## BaPd2S4 (P21/m)
hybrid DFT (HSE06) results
calculated lowest direct band-gap energy E_dir: 2.095 eV

## PdAg2F5 (C2/m)
hybrid DFT (HSE06) results
remark: doubtful: it includes the strain energy of another functional's geometry
heat of formation: -1.26 eV/atom

## La4IrSeS2 (P2/m)
DFT (r2SCAN) results
heat of formation: -1.98 eV/atom

## RuAl3Co2 (P3m1)
DFT-PBEsol results
average volume per atom: 13.3 Å^3/atom

## GaAl3P2As2 (Amm2), -1.6% (010) biaxial strain
DFT-PBEsol results
energy difference ΔE with respect to the unstrained lattice: 5.629 meV/atom
average in-plane normal stress (+ tensile, − compressive): -2.640 GPa

## Cd4PbS5 (R3m)
DFT (r2SCAN) results
mass density: 4.993 g cm⁻³
average distance from each atom to its closest neighbor: 2.573 Å
cell parameter a: 4.186 Å
c-axis lattice parameter: 53.72 Å
⟨d⟩ from the Pb site to its 4 NNs: 2.839 Å

## Sr2Pt6Si (C2/m), +1.5% [100] uniaxial strain
DFT (r2SCAN) results
d_max from Pt to its first coordination shell: 3.182 Å
mean ε_trans: -0.463 %

## Zr2HfCu3 (P4/mmm)
r2SCAN+rVV10 results
remark: doubtful: the cells may be in different spin or electronic states, so their differences needn't come from the stated change
D(E) averaged from about 0.2 eV below to about 0.2 eV above EF: 1.367 states/eV per atom